Within PBEsol ΔSCF on r2SCAN geometries, antimony at a substitutional site in Ge (germanium) (at the measured lattice, charge +1, atom: Ge with 3 Ge at 2.44 to 2.45 Å and 1 Sb at 2.62 Å, 2.6 Å from the defect) (remark: such values missed their lab check; one k-point can split like atoms by about 0.3 eV) is found to have a core-level Ge 2p binding-energy shift (relative to the perfect crystal) of 0.39 eV.